Computed values

SH neutral loss (Te(SH)2⁻ → Te(SH)⁻, gas phase) by ωB97M-V//ωB97X-D3(BJ) (remark: not checked against measurements) → dissociation energy at 0 K 1.53 eV
gas-phase dissociation Si(NMe2)(OH)⁺ → Si(NMe2)⁺ + OH by ωB97M-V//ωB97X-D3(BJ) (remark: not checked against measurements) → dissociation energy at 0 K 3.12 eV
gas-phase dissociation Ta(NtBu)(NEt2)2⁻ → Ta(NEt2)2 + NtBu⁻ by ωB97M-V//ωB97X-D3(BJ) (remark: not checked against measurements) → dissociation energy at 0 K 6.08 eV
loss of O⁺ from gas-phase HNCO⁺ leaving neutral HNC, parent molecule: isocyanic acid by ωB97M-V//ωB97X-D3(BJ) (remark: not checked against measurements; unsure, as CCSD(T) disagrees) → dissociation energy at 0 K 8.03 eV